DFT results

Compound	Symmetry	measured	Method	Remark	Result
Cu2MgSiS2Te2	Fmm2, #42	-	DFT-r2SCAN	-	elastic Debye temperature 283.9 K
MgAsP	Pna21, #33	-	MACE-MPA-0 (machine-learned potential)	-	elastic Debye temperature 279.9 K
Hf3Fe2Si4	C2/m, #12	-	DFT-PBEsol	-	elastic Debye temperature 449.0 K
PdRbCsH4	P-4n2, #118	-	DFT-r2SCAN	-	elastic Debye temperature 146.8 K
IrZrHf2N	Cmcm, #63	-	DFT-PBEsol	-	elastic Debye temperature 342.1 K
Ca6SeTe5	C2/m, #12	-	DFT-PBEsol	-	elastic Debye temperature 261.3 K; hole mass (harmonic mean over directions) 0.314 m_e
WRu2Si	P4/mmm	-	DFT-PBEsol	-	elastic Debye temperature 481.9 K
AlV2C	R3m, #160	AlV2C (211 MAX phase, P63/mmc): Debye temperature 696 K (from elastic constants)	DFT-PBEsol	-	elastic Debye temperature 760.7 K
La6SbAs5	C2/m	-	PET-OMAD-S (machine-learned potential)	-	elastic Debye temperature 199.9 K
In2Rh3Hf	Cmmm, #65	-	MACE-MPA-0 (machine-learned potential)	doubtful: it relaxed to a cell whose proportions differ from the given one's by over 8%	elastic Debye temperature 224.6 K
SrFeN2	P21/c	-	DFT-PBEsol	-	elastic Debye temperature 342.2 K
MoNbAs2	Pc, #7	-	DFT-PBEsol	-	elastic Debye temperature 447.9 K
CuAl3Ti	Cm, #8	-	EAM (force field)	-	elastic Debye temperature 383.2 K
Fr3KBrCl3	Amm2	-	DFT-HSE06	-	elastic Debye temperature 112.9 K
Sr2Cu	I4/mmm	-	DFT-PBEsol	-	elastic Debye temperature 181.7 K
CdAgCsTe2	I-4m2, #119	-	DFT-PBEsol	-	elastic Debye temperature 109.6 K